DFT results

Q: What does r2SCAN + T-matrix and Boltzmann transport give for a Mg_{Zn} center in rhombohedral ZnInGaO4 (R3m, No. 160) (direction-averaged, ordered cell, neutral charge state, n_def = 1×10^20 cm^-3) (remark: this method missed its lab check; the real, disordered material conducts heat much less well)?
A: The lattice thermal conductivity at 300 K with a boundary scattering length of 20 nm is 5.38 W/(m·K), the lattice thermal conductivity at 300 K with a boundary scattering length of 100 nm is 9.59 W/(m·K) and the lattice thermal conductivity at 300 K with a boundary scattering length of 1000 nm is 16.5 W/(m·K).

Task: estimate the HSE06-D3(BJ)//r2SCAN+rVV10 result for the reaction O-H* + (O)2Hf(NEtMe)2* → (O)3Hf(NEtMe)* + HNEtMe (later ligand exchange; following O-H* + Hf(NEtMe)4 → O-Hf(NEtMe)3* + HNEtMe and then O-H* + O-Hf(NEtMe)3* → (O)2Hf(NEtMe)2* + HNEtMe; the grafted Hf is bonded to two O of the surface) on amorphous SiO2 surface bearing 4.1 OH groups per nm² (surface supercell of 1.45 nm²) (remark: not checked against measurements; one patch of a glass that a learned potential made).
Answer: E_rxn to the isolated products, best site sampled 0.25 eV

Q: What does HSE06//r2SCAN+rVV10 give for the surface obtained by adsorbing 5.0 HCl per nm² on bare a-HfO2 (cell area 1.20 nm²) (remark: a rebuilt layer, which a real surface needn't reach; one patch of a glass that a learned potential made)?
A: The HOMO level of the slab's upper half relative to vacuum is -8.04 eV and the E_CBM − E_vac for the slab's top half is -2.71 eV.